Calculated properties

YSc6InN8 in Cmmm was studied in PBE, where its lattice parameter a equals 6.483 Å, its unit-cell parameter b equals 9.209 Å and its unit cell dimension c equals 6.486 Å. Within LAK, Co substituting for Ir in A15 Ti3Ir in Pm-3n (1 in 8) (remark: doubtful: it includes the strain energy of another functional's geometry) is found to have a ΔE_sub of 2.84 eV. Neutral P on the Hg site in K4HgP2 in R-3m (28-atom cell) was studied in PBE, where its total spin magnetic moment of the cell equals 1 μB and its max. atomic spin moment ms equals 0.145 μB. The (001) surface plane of rock-salt scandium monoantimonide (11.8 Å film) was studied in PBEsol (remark: doubtful: it includes the strain energy of another functional's geometry), where its surface energy per unit area equals 0.70 J/m^2. The (110) surface of MgZnO2 in P4/mmm (8.6 Å film) was studied in rigid-ion Morse (force field), where its surface energy per unit area equals 1.05 J/m^2. BaSrHf2O6 in Cmmm was studied in PBE, where its bulk modulus equals 150 GPa. The (010) surface plane of In2GaAlP4 in Cm (6.0 Å film) was studied in r2SCAN, where its surface energy per unit area equals 0.87 J/m^2. LiSc2AuO4 in C2/m was studied in SevenNet-l3i5 (machine-learned potential), where its volume equals 13.6 Å³ per atom.